Computed values

- LiAg2VO4 (lithium silver vanadium oxide) in P21/c, No. 14: r2SCAN D_calc 5.19 g/cm^3, energy relative to competing phases 22 meV atom⁻¹, atomization energy per atom 4.59 eV/atom
- Mg5SiP2 in P21/c: r²SCAN+rVV10 atomic volume 21.5 Å³ per atom
- FeHf2ZrN5 (iron hafnium zirconium nitride) in Cm, No. 8: r2SCAN D_calc 8.94 g/cm^3, energy relative to competing phases 23 meV atom⁻¹, atomization energy per atom 6.68 eV/atom, DOS(E_F) 0.06 per eV per atom
- CaAg2HfO4 (calcium silver hafnium oxide) in Pbcn, No. 60: r2SCAN D_calc 6.77 g/cm^3, energy relative to competing phases 14 meV atom⁻¹, atomization energy per atom 5.52 eV/atom